With DFT (r2SCAN), we obtain for tetragonal indium copper gallium telluride InCuGa₂Te₄ [I4̄2m] a formation energy of -0.19 eV per atom. Calculations on monoclinic Ir₂Ti₄Si₃Ge [Cm] with hybrid DFT (HSE06) (remark: doubtful: it includes the strain energy of another functional's geometry) yield a formation energy of -0.97 eV per atom. With r2SCAN+D3(BJ), we obtain for monoclinic ScBN₂ [P2₁/m] a formation energy of -0.60 eV per atom. Calculations on tetragonal Bi₂Sc₄SeS [I4̄m2] with hybrid DFT (HSE06) yield a formation energy of -1.28 eV per atom. Calculations on MnNi4 [I4/m] with DFT (LDA) (remark: doubtful) yield a formation energy of 0.00 eV per atom. Calculations on orthorhombic AlHgNO [Pmma] with DFT (r2SCAN) yield a formation energy of -1.22 eV per atom. Calculations on tetragonal Al₄GaN₂P₃ [I4̄m2] with DFT (r2SCAN) yield a formation energy of -0.79 eV per atom. With DFT (r2SCAN), we obtain for rhombohedral scandium tantalum oxide Sc₆TaO₁₂ [R3̄] (remark: doubtful: it includes the strain energy of another functional's geometry) a formation energy of -3.60 eV per atom. With DFT (r2SCAN), we obtain for tetragonal In₃PAs₂ [I4̄m2] a formation energy of -0.38 eV per atom. Calculations on Ti3S2Te4 [P3m1] with HSE06+D3(BJ) (remark: doubtful: it includes the strain energy of another functional's geometry) yield a formation energy of -1.04 eV per atom. Calculations on Y2NiAl4Si2 [I4/mmm] with DFT (r2SCAN) yield a formation energy of -0.66 eV per atom. Calculations on orthorhombic intermetallic CrNi₃ [Pmmm] with MACE-MPA-0 (machine-learned potential) yield a formation energy of 0.02 eV per atom. With r2SCAN-L, we obtain for trigonal calcium rhodium sulfide CaRh₂S₆ [P3̄1m] (remark: doubtful: it includes the strain energy of another functional's geometry) a formation energy of -0.65 eV per atom. With DFT (r2SCAN), we obtain for orthorhombic intermetallic TaNbAl₆ [Cmmm] a formation energy of -0.43 eV per atom. With DFT (r2SCAN), we obtain for monoclinic strontium lead telluride SrPb₅Te₆ [C2/m] a formation energy of -0.76 eV per atom. Calculations on tetragonal intermetallic Ru₂CuAl [P4/mmm] with rSCAN (remark: doubtful: it includes the strain energy of another functional's geometry) yield a formation energy of -0.14 eV per atom.